DFT results

Q: What does SevenNet-l3i5 (machine-learned potential) give for the (001) surface plane of MgHf2O5 (magnesium hafnium oxide) [Cmcm, #63] (15.5 Å film)?
A: The specific surface energy is 1.58 J/m^2.

Q: What does PBE give for the (001) surface plane of Sr-Ag-Hg compound SrAg2Hg [Cmcm, #63] (11.3 Å film)?
A: The specific surface energy is 0.63 J/m^2.